When *C₂H₅ + *O → *CH₃CH + *OH on Mo(110) is calculated with rev-vdW-DF2 (remark: not checked against measurements), the ΔEr (each adsorbed species calculated separately) is 0.77 eV.
When cyclo[CH(O)CHCHCHCH]* → cyclo[CCHCH(O)CHCH]* + H* on Ru(10-11) is calculated with RPBE//rev-vdW-DF2 (remark: not checked against measurements), the ΔEr (each adsorbed species calculated separately) is -0.05 eV.
When the etch step (*O)3Si(CH3) + HF(g) + NH3(g) → (*O)3SiF + CH4(g) + NH3(g) (HF replacing CH3, with NH3 as the proton's relay) on a-SiO₂ surface at a coverage of 4.1 Si-CH₃ nm⁻² (initial coordination shell of the reacting Si: 3 O at 1.62, 1.64 and 1.67 Å plus 1 C at 1.85 Å, scissile bond 1.85 Å, supercell area 1.45 nm²) is calculated with HSE06-D3(BJ)//r2SCAN+rVV10 with a CCSD(T) cluster correction (remark: not checked against measurements; may include the release of crowding strain; one patch of a glass that a learned potential made; one site of one small amorphous model), the reaction energy from separated reactants to separated products is -1.66 eV, the energy of reaction from infinitely separated reactants to surface-bound products prior to desorption is -2.11 eV and the total desorption energy of the two gaseous products is 0.45 eV.
When the reaction MoHCp2* → MoH(Cp)* + (Cp)* on Si-terminated tetragonal MoSi2(112) is calculated with rev-vdW-DF2 (remark: this method puts whole depositions too far uphill; the surface itself rearranges), the ΔEr (each adsorbed species calculated separately) is -1.44 eV.
We ran optB88-vdW//rev-vdW-DF2 on SiH₂F(ads) → SiHF(ads) + H(ads) on the Ir(111) surface (remark: not checked against measurements) and found that its ΔEr (each adsorbed species calculated separately) is -1.01 eV.
We ran r2SCAN+rVV10//rev-vdW-DF2 on CH₃CHCHC(ads) → CH₃CCHC(ads) + H(ads) on the Rh(111) surface (remark: not checked against measurements; the slab's lower magnetic state isn't used) and found that its ΔEr (each adsorbed species calculated separately) is -0.10 eV.
We ran r2SCAN+rVV10//rev-vdW-DF2 on the reaction HCHO* → CH2* + O* on Si-terminated C54-TiSi2(111) (remark: not checked against measurements) and found that its ΔEr (each adsorbed species calculated separately) is -1.05 eV.
We ran optB88-vdW//rev-vdW-DF2 on the reaction CoCp(CO)2* → CoCp(CO)* + CO* on Si-terminated CoSi2(111) (remark: this method puts whole depositions too far uphill) and found that its ΔEr (each adsorbed species calculated separately) is -0.85 eV.
When the reaction Si2H6(g) → Si2H5* + H* (dissociative adsorption) at two neighbouring rebonded atoms at a step's foot (bare Si and bare Si) on clean 2×1-reconstructed Si(001) surface containing rebonded SB steps (4.73 nm² supercell) is calculated with RPBE//r2SCAN+rVV10 (remark: not checked against measurements; a structure isn't fully relaxed; its electronic state is in doubt; the steps were kept buckled, though a level form with spins is lower in some methods), the product energy referenced to the separated reactants is -1.71 eV.
When the loss of one Cl atom from adsorbed SiHCl to the Co/Si-terminated CoSi(100) surface, leaving SiH* and Cl* is calculated with rev-vdW-DF2 (remark: not checked against measurements), the ΔEr (each adsorbed species calculated separately) is 0.15 eV.
We ran optB88-vdW//r2SCAN+rVV10 on the reaction C2F3O2* → C2F3O* + O* at a full inhibitor layer of CF3COOH (bound by CF3COOH → C2O2F3* + ½ H2; 6.1 per nm²) on pristine Cu(111) (surface cell area 1.48 nm²) (remark: r2SCAN+rVV10 missed its lab check on layers' densities and losses; other bonds change too; the products may lie far above their lowest places) and found that its energy of reaction to the adsorbed products is 1.96 eV.
We ran ωB97M-V//r2SCAN+rVV10 on the ligand transfer O* + NbF5 → O-NbF4* + F*, which hands F to a top Hf atom (originally bonded to 5 O) on bare a-HfO₂ slab (1.19 nm² supercell) (remark: not checked against measurements; one patch of a glass that a learned potential made) and found that its energy of reaction, separated reactants to product is -3.57 eV.
We ran rev-vdW-DF2 on the loss of one H atom from adsorbed (CH₃)₃CNH₂ to the N/Ti-terminated TiN(100) surface, leaving CH₃C(CH₂)(CH₃)NH₂* and H* (remark: not checked against measurements) and found that its ΔEr (each adsorbed species calculated separately) is 0.90 eV.